Simulation summary

HSE06 gives HgZn4S4Se(100) surface (Imm2, No. 44) (5.8 Å film) an electron affinity of 3.6 eV.

r²SCAN predicts that KGeTe3(001) surface (P-1, No. 2) (13.0 Å film) has an electron affinity of 3.2 eV.

Experimentally, GaP (cubic, F-43m) has an electron affinity of 4 eV. LDA predicts that the (001) face of GaP (gallium phosphide) (P42/mnm, No. 136) (7.7 Å film) has an electron affinity of 4.3 eV.

PBEsol gives the (110) surface of CaGaI3 (C2/m) (12.9 Å film) an electron affinity of 2.8 eV.

HSE06+D3 gives a 2D slab of ZrS2Br2 (C2/m, No. 12) (1 layer) an electron affinity of 4.3 eV.

r²SCAN gives Pb5SSe2Te2(100) surface (Immm, No. 71) (8.8 Å film) an electron affinity of 3.7 eV.

PBEsol predicts that In2TeS(110) surface (Pmn21, No. 31) (9.4 Å film) has an electron affinity of 4.2 eV.

HSE06 predicts that Pb3SnS2Se2(110) surface (P4/mmm, No. 123) (8.9 Å film) has an electron affinity of 3.4 eV.

r²SCAN predicts that SrVZnF6(11-20) surface (P312, No. 149) (5.4 Å film) has an electron affinity of 2.5 eV.

PBEsol gives the point defect Ga_In in a sheet of InS (indium monosulfide) (1 in 18) an electron affinity of 4.5 eV.

PBEsol predicts that the (001) surface of MgTl2Cl4 (C2/m) (15.1 Å film) has an electron affinity of 2.7 eV.

optPBE-vdW gives Ga2SiSe(110) surface (I-42d, No. 122) (10.0 Å film) an electron affinity of 4.3 eV.

HSE06 gives Al3AsSb2(100) surface (I-4m2, No. 119) (8.5 Å film) an electron affinity of 4.0 eV.

HSE06 predicts that the (11-20) surface of Na6AsBi (P-6m2) (10.5 Å film) has an electron affinity of 3.0 eV.

r²SCAN predicts that NaGaAs(001) surface (C2/m, No. 12) (7.1 Å film) has an electron affinity of 2.3 eV.

LDA gives Sn6SSe5(010) surface (C2/m, No. 12) (12.6 Å film) an electron affinity of 4.1 eV.

HSE06 gives AgCuGeSe3(010) surface (Cc, No. 9) (18.1 Å film) an electron affinity of 4.7 eV.

r2SCAN+D3(BJ) gives a (001) surface slab of MgZnO2 (about 12 Å thick ({110} on the underlying cubic axes), with Cd for the outermost Zn) an electron affinity of 3.7 eV.

HSE12s predicts that a 2D slab of Ca2MnBr6 (C2/m, No. 12) (2 layers) has an electron affinity of 2.6 eV.

HSE06 predicts that the (010) face of ZnSiO3 (zinc metasilicate) (Pnc2, No. 30) (14.4 Å film) has an electron affinity of 3.1 eV.

LDA gives the (010) surface of Sr2Ag2ZrS5 (C2/m) (7.7 Å film) an electron affinity of 3.8 eV.

PBEsol gives MgHgI2(11-20) surface (R-3m, No. 166) (6.1 Å film) an electron affinity of 3.0 eV.

HSE06 gives CsK2OsO4(100) surface (I-4m2, No. 119) (6.4 Å film) an electron affinity of 2.0 eV.

LDA gives In2AlNP2(100) surface (Imm2, No. 44) (9.4 Å film) an electron affinity of 4.6 eV.